Computed values

## tetragonal HgIn2S4 (I-4, tetragonal)
WC results
calculated band gap: 1.00 eV
measured: HgIn2S4 (spinel, Fd-3m): band gap 2.0 eV (300 K, direct, optical)

## triclinic C10H14O4Pt (P-1, triclinic), under biaxial strain of -1% in the (001) plane
r2SCAN0 results
calculated band gap: 4.46 eV

## tetragonal TaPt6Sb (P4/mmm, tetragonal)
HSE06 hybrid DFT results
density of states within about 0.2 eV of the Fermi level: 0.468 states/eV per atom

## monoclinic Hf2VSe4Te2 (C2/m, monoclinic)
HSE06+D3(BJ) results
net magnetic moment: 0.18 μB/atom

## orthorhombic Ge3Sn2SeTe4 (Imm2, orthorhombic), under biaxial strain of +1% in the (001) plane
r2SCAN meta-GGA results
volume: 29.4 Å³/atom

## beta-Si3N4 (P6_3/m, hexagonal), [0001] axis strained by -2.4%, remaining dimensions unchanged
DFT (PBEsol) results
remark: doubtful
mean electron effective mass: 0.68 m_e
measured: Si3N4 (amorphous): electron mass 0.5 m_e (film, approximate value)

## BaMg2Si2O7 (C2/c), +2% uniaxial strain along [100]
HSE06 hybrid DFT results
mean electron effective mass: 0.42 m_e

## WMoTe4, isolated sheet
r2SCAN meta-GGA results
work function: 4.68 eV